DFT results

According to RPBE//r²SCAN+rVV10, the etch step (*O)3SiH + HF(g) → (*O)3SiF + H2(g) (HF replacing H) on α-cristobalite SiO2(101) with 4.9 single silanols per nm² (1.63 nm² cell) (remark: not checked against measurements) has a pre-reaction adsorption energy (negative = favorable) of -0.39 eV, a reaction energy from separated reactants to separated products of -1.23 eV, an energy of the adsorbed products relative to the separated reactants of -1.20 eV and an energy required to desorb the volatile reaction product of -0.03 eV.
According to rev-vdW-DF2//r²SCAN+rVV10, the reaction Si-H* + Hf(NMe2)4 → Si-Hf(NMe2)3* + HNMe2 (ligand exchange on a hydrogen-ended surface) on hydrogen-terminated (100) surface of Si₀.₅Ge₀.₅ (2×1 reconstruction, one H per dimer atom) (A = 1.22 nm² per surface cell) (remark: not checked against measurements; one random arrangement of the alloy) has an adsorption energy prior to reaction, negative for binding of -0.62 eV, a reaction energy from separated reactants to separated products of -0.13 eV, a reaction energy ΔE, separated reactants → adsorbed products (before desorption) of -0.37 eV and an energy needed to release the adsorbed product into the gas phase of 0.24 eV.